DFT (r2SCAN) gives an In atom (neighbours O at 2.07, 2.09, 2.14, 2.24 and 2.28 Å; nearest metal In at 3.23 Å; 2.23 Å from the defect) at an O vacancy holding one H (charge 0; as H on metal; the missing O was bonded to 1 In, 1 Ga and 2 Zn; nearest metals In at 1.7 Å, In at 2.2 Å, In at 2.3 Å, Zn at 2.9 Å and Ga at 3.4 Å) in a-InGaZnO (In:Ga:Zn = 4:2:3) (remark: a learned potential made the glass; this form is never the stable one in HSE06) a net s spin on the atom (in its PAW sphere) of 0.002 electrons, a net p spin on the atom (in its PAW sphere) of 0.005 electrons and a net d spin on the atom (in its PAW sphere) of 0.006 electrons. harmonic transition-state theory on optB88-vdW//rev-vdW-DF2 predicts that the reaction NH3* + Cl* → NH2* + HCl* on Al-terminated γ-TiAl(110) (remark: the same calculation in rev-vdW-DF2 missed its lab check on barriers; a lower minimum lies just before the saddle) has a log10 of the forward rate constant in s⁻¹ (200 °C, per site at unit coverages) of -1.5, a log10 of the forward rate constant in s⁻¹ (300 °C, per site at unit coverages) of 0.8 and a log10 of the forward rate constant in s⁻¹ (400 °C, per site at unit coverages) of 2.5. a collision-limit estimate on r2SCAN-D4//PBE0-D3(BJ) predicts that the gas-phase reaction InCl2(OH) → InCl(OH) + Cl (remark: not checked against measurements) has a log10 of an upper bound on the high-pressure rate constant in s⁻¹ (200 °C) of -22.5, a log10 of an upper bound on the high-pressure rate constant in s⁻¹ (300 °C) of -15.6 and a log10 of an upper bound on the high-pressure rate constant in s⁻¹ (400 °C) of -10.8. BEEF-vdW on rev-vdW-DF2 geometries gives an ordered monolayer of the phosphonic acid C11H25O3P (R-PO(OH)2 → RPO3H* + H*, R = undecyl, H* on a surface anion) on bare (111)-oriented Cu2O surface (remark: not checked against measurements; a non-stoichiometric surface may be more stable; a small difference, which magnifies errors; at one density or more, not every molecule is bonded to the surface; at one density or more, protons moved, so the layer isn't quite the equation's product; at one density or more, includes a rearrangement of the surface) a reaction energy per added molecule (on going from 3.23 to 4.84 per nm², negative if favourable) of -1.1 eV.